First-principles data

r²SCAN+rVV10 predicts that P21/c Hf0.5Zr0.5O2 with 3.12% of the cations replaced by Sr, charge-balanced by O vacancies at 1.56% site concentration (polar-phase (001) in-plane lattice, ε∥ = -3%, this phase in its lowest-energy epitaxial orientation, single quasirandom Zr16Hf15SrO63 supercell) has an average Born effective charge of Sr of 2.70 e, an average Born effective charge of Hf of 5.18 e, an average Born effective charge of Zr of 5.25 e and an average Born effective charge of O of -2.61 e.

r²SCAN+rVV10 gives monoclinic (P21/c) HfO2 with Sr on 3.12% of the cation sites and compensating vacancies on 1.56% of the O sites (clamped to the polar phase's (001) plane at 0% biaxial strain, in its own lowest orientation, one quasi-random Hf31SrO63 cell) an average Born effective charge of Sr of 2.68 e, an average Born effective charge of Hf of 5.11 e and an average Born effective charge of O of -2.56 e.